Computed values

compound & space group & system & method & result \\
\hline
YC8 & P6/mmm & - & MACE-MPA-0 (machine-learned potential) & lowest q = 0 optical phonon frequency ν_opt (minus sign if imaginary) 124.4 cm^-1 \\
ScGaAlN3 & Imm2 & at 2.5 GPa & PBEsol & lattice parameter a 2.989 Å; unit cell dimension b 4.318 Å; lattice parameter c 8.916 Å; ρ 5.301 g/cm³; average nearest-neighbor distance ⟨d_NN⟩ 2.061 Å; shortest center-to-vertex distance in the N coordination polyhedron 2.026 Å \\
ordered PtSe1.2Te0.8 & P3m1 & - & r2SCAN+SOC & density of states N(E) averaged over approximately E_F ± 0.4 eV 0.316 states/eV per atom \\
RbScC2S5O & P1 & - & PBEsol & heat of formation -0.74 eV/atom \\